{"compound": "short-circuited W(110)/ZrO2(001)/W(110) capacitor with a polar Pca2_1 film", "system": "8 cation planes thick, bcc W strained to fit the film, abrupt single-domain model, polarization counted from cubic fluorite, with 1/2 H added for each outermost cation at its top interface, polarized toward the top interface", "method": "LDA on r2SCAN+rVV10 geometries", "remark": "the same calculation in HSE06 missed its lab check", "electron barrier (interface that the polarization points away from) [eV]": 1.27, "electron barrier (interface that the polarization points toward) [eV]": 1.41, "hole barrier (interface that the polarization points away from) [eV]": 2.54, "hole barrier (interface that the polarization points toward) [eV]": 2.40}
{"compound": "Pca2_1 Hf0.5Zr0.5O2(111) ferroelectric capacitor with Pt(111) electrodes under short-circuit boundary conditions", "system": "6 cation planes thick, ordered alloy, fcc Pt strained to fit the film, abrupt single-domain model, polarization counted from cubic fluorite, with Ta in place of all the outermost cations and 1/2 O added for each outermost cation at its top interface, polarized toward the top interface", "method": "TASK on r2SCAN+rVV10 geometries", "remark": "the same calculation in HSE06 missed its lab check; an electrode reconstructed", "electron barrier (interface that the polarization points away from) [eV]": 2.72, "electron barrier (interface that the polarization points toward) [eV]": 2.39, "hole barrier (interface that the polarization points away from) [eV]": 2.60, "hole barrier (interface that the polarization points toward) [eV]": 2.92}